According to PET-MAD-S 1.6 (machine-learned potential), ZrAu₅P (space group P4/mmm, no. 123) has a lowest optical-branch frequency at the BZ center (negative for an imaginary mode) of -42.37 cm⁻¹.
At the hybrid DFT (HSE06) level, SrCdBiF (space group P4/nmm, no. 129) (ε = +2% along [110], all other strain components zero) shows a lowest optical-branch frequency at the BZ center (negative for an imaginary mode) of 45.17 cm⁻¹.